Simulation summary

| formula | system | functional | remark | ¹⁷O quadrupolar coupling constant C_Q [MHz] |
|---|---|---|---|---|
| amorphous InGaZnO4 of low density (5.53 g/cm³) | O atom (bonded to 2 In and 2 Ga at 1.87 to 2.59 Å), defect-free, quenched sample 4 | LAK on r2SCAN geometries | such values missed their lab check; a learned potential made the glass | -2.27 |